We ran r2SCAN+rVV10 on a C atom (bonded to 3 H and C) of intact adsorbed HNEtMe on 0.25 ML O(fcc)/Ir(111)-(2×2) (coverage 0.98 per nm²) and found that its bond length C-H is 1.09 Å, its bond length C-C is 1.52 Å and its height above the adsorbate-free surface's top heavy atom is 3.0 Å.
When a C atom (in C7H9MgO3; bonded to H and 2 C; C-C 1.37 to 1.44 Å) of the adsorbed product of the step O-Mg(EtCp)* + O3 → O-Mg(EtCpO3)* (earlier: Mg(EtCp)2 binds at O-H and loses EtCp as EtCpH) on (101) face of alpha-cristobalite SiO₂ carrying 4.9 hydroxyls per square nanometre as single silanols (coverage 0.61 per nm²) is calculated with r2SCAN+rVV10 (remark: the product may have lower forms), the bond length C-H is 1.09 Å and the height above the adsorbate-free surface's top heavy atom is 2.4 Å.
We ran r2SCAN+rVV10 on a C atom (bonded to 3 H and C; one of 4 alike) of intact adsorbed SiH2(NEt2)2 on clean (111) surface of copper (coverage 0.67 per nm²) and found that its bond length C-H is 1.09 Å, its bond length C-C is 1.52 Å and its height above the adsorbate-free surface's top heavy atom is 4.9 Å.
We ran r2SCAN+rVV10 on a C atom (in C2H5N; bonded to 3 H and N) of the adsorbed product of the step NMe2* → MeN=CH2* + H* (earlier: NMe2 is adsorbed alone) on clean (110) surface of tungsten (coverage 0.88 per nm²) (remark: the product may have lower forms) and found that its bond length C-H is 1.09 Å, its bond length C-N is 1.47 Å and its height above the adsorbate-free surface's top heavy atom is 3.0 Å.
We ran r2SCAN+rVV10 on a C atom (in C5H7O2; bonded to H and 2 C) of reacted acetylacetone (enol) (split into C5H7O2 (on Zn) and H (on O)) on bare (101̄0) facet of hexagonal wurtzite ZnO (coverage 0.75 per nm²) (remark: other products may be lower) and found that its bond length C-H is 1.08 Å, its bond length C-C is 1.40 Å and its height above the adsorbate-free surface's top heavy atom is 3.0 Å.
When a C atom (in C3H8AlO2; bonded to H, O and 2 C) of the adsorbed product of the step O-AlMe(OiPr)* + H2O → O-Al(OH)(OiPr)* + CH4 (earlier: AlMe2(OiPr) monomer binds at O-H and loses Me as CH4) on hydroxylated m-HfO₂(1̄11) with terminal and bridging OH coverages of 2.3 and 2.3 nm⁻² (coverage 0.76 per nm²) is calculated with r2SCAN+rVV10 (remark: the product may have lower forms), the bond length C-H is 1.10 Å, the bond length C-O is 1.44 Å, the shortest bond length C-C is 1.51 Å, the longest bond length C-C is 1.52 Å and the height above the adsorbate-free surface's top heavy atom is 1.7 Å.
We ran r2SCAN+rVV10 on a C atom (bonded to H, 2 C and Hf) of intact adsorbed HfCp(NMe2)3 on clean β-Si₃N₄(0001) slab (coverage 0.67 per nm²) (remark: the surface is metastable, as it has a lower form; partly dissociated, with a bond stretched by over 18%; at best metastable, as a reacted form is lower) and found that its bond length C-H is 1.08 Å, its shortest bond length C-C is 1.38 Å, its longest bond length C-C is 1.48 Å, its bond length C-Hf is 2.59 Å and its height above the adsorbate-free surface's top heavy atom is 2.4 Å.
We ran r2SCAN+rVV10 on a C atom (bonded to H and 2 C; one of 4 alike) of intact adsorbed HfCp(NMe2)3 on clean CoSi₂(111) surface with Si–Co–Si trilayer termination (coverage 0.91 per nm²) (remark: partly dissociated, with a bond stretched by over 18%) and found that its bond length C-H is 1.08 Å, its shortest bond length C-C is 1.37 Å, its longest bond length C-C is 1.43 Å and its height above the adsorbate-free surface's top heavy atom is 5.7 Å.